1. Li2CoN [P4/mmm]: DFT (r2SCAN) maximum local magnetic moment 1.43 Bohr magnetons, spontaneous magnetization 0.00 T, energy gain of the FM state over the most stable alternative spin configuration -398 meV per magnetic atom
2. BaV4C4 [P-42m]: DFT (r2SCAN) maximum local magnetic moment 0.32 Bohr magnetons, spontaneous magnetization 0.00 T, abs((N_↑ − N_↓)/(N_↑ + N_↓)) at E_F 0.00 %, energy gain of the FM state over the most stable alternative spin configuration -7 meV per magnetic atom
3. CrRh2 [P63/mmc]: DFT (r2SCAN) maximum local magnetic moment 2.48 Bohr magnetons, spontaneous magnetization 0.00 T, abs((N_↑ − N_↓)/(N_↑ + N_↓)) at E_F 0.00 %, energy gain of the FM state over the most stable alternative spin configuration -348 meV per magnetic atom
4. KBa7Sr7Gd(O2)16 [P1]: DFT (r2SCAN) (remark: the magnetic order is undecided) maximum local magnetic moment 6.87 Bohr magnetons
5. Bi2MnO4 [P42/mbc]: r²SCAN+rVV10 maximum local magnetic moment 4.04 Bohr magnetons, spontaneous magnetization 0.00 T, energy gain of the FM state over the most stable alternative spin configuration -38 meV per magnetic atom
6. Sc2ZrC [R-3m]: DFT (r2SCAN) maximum local magnetic moment 0.56 Bohr magnetons, spontaneous magnetization 0.00 T, abs((N_↑ − N_↓)/(N_↑ + N_↓)) at E_F 0.00 %, energy gain of the FM state over the most stable alternative spin configuration -17 meV per magnetic atom
7. Ni3Pt2Ag2 [R-3m]: r²SCAN+rVV10 (remark: the magnetic order is undecided) maximum local magnetic moment 0.89 Bohr magnetons, spontaneous magnetization 0.00 T, abs((N_↑ − N_↓)/(N_↑ + N_↓)) at E_F 0.00 %, energy gain of the FM state over the most stable alternative spin configuration -1 meV per magnetic atom
8. NaBiNiWO6 [R3]: hybrid DFT (HSE06) maximum local magnetic moment 1.73 Bohr magnetons, spontaneous magnetization 0.00 T, energy gain of the FM state over the most stable alternative spin configuration -5.7 meV per magnetic atom